DFT results

SrAg₂Al₃ (space group P6/mmm, no. 191) by DFT (PBEsol) => density of states within about 0.4 eV of the Fermi energy 0.283 states/eV per atom
Ru₃Rh₂CoAl₆ (space group Immm, no. 71), neutral Rh vacancy defect (VRh), 24-atom simulation cell by MS0 => density of states within about 0.4 eV of the Fermi energy 0.310 states/eV per atom
YAuSi (space group P-6m2), neutral Si vacancy, 36-atom cell, from the pure elements by r2SCAN meta-GGA => defect formation enthalpy ΔH_f 1.9 eV
TaMn4Al3 (space group P4/mmm), (110) surface, 8.5 Å film by DFT (PBEsol) => magnetic moment 0.9 μB per atom
In₄Ga₃P₃As₄ (space group Cm, no. 8), neutral antisite P on the Ga sublattice (PGa) (site 1 of 3), 42-atom simulation cell by N12 (remark: doubtful) => total spin magnetic moment of the cell 0.168 μB, maximum local spin moment 0.021 μB
2H-niobium ditelluride (space group P6₃/mmc, no. 194), 2D form, 2-layer-thick film by rVV10 => cleaving energy 0.6 J/m²
Ga₂Al₅P₇ (space group Imm2, no. 44) by r²SCAN+rVV10 => calculated largest energy gap near the Fermi level 1.760 eV, calculated energy gap between occupied and unoccupied states 1.760 eV
Ga₄AlN₂P₃, slab model of the (11-20) surface, about 7 Å thick, orientation given in the ordered crystal's axes, with antimony in place of the outermost phosphorus by TM => E_vac − E_CBM 3.8 eV
CsTlCu₂Cl₄ (space group I222, no. 23), (100) surface plane, thickness t = 14.7 Å by DFT (PBEsol) => E_vac − E_CBM 3.0 eV
magnesium orthosilicate (Mg₂SiO₄) (space group P-3m1, no. 164), Mn replacing Si (MnSi), sublattice concentration 1/6 by PBEsol+SOC (remark: doubtful) => calculated largest energy gap near the Fermi level 1.049 eV [measured: undoped Mg2SiO4 (forsterite, Pnma): band gap = 8.8 eV]
InGaS₂Se (space group Cm, no. 8) by r2SCAN meta-GGA => heat of formation -0.7 eV per atom
La₃Ru₂ (space group R-3c, no. 167), Zr replacing La (ZrLa), sublattice concentration 1/18 by r2SCAN meta-GGA => unit-cell parameter a 7.217 Å, lattice parameter c 18.66 Å, mean dopant-site bond length (CN = 4) 2.651 Å, per-atom volume change ΔV/V_0 -1.757 %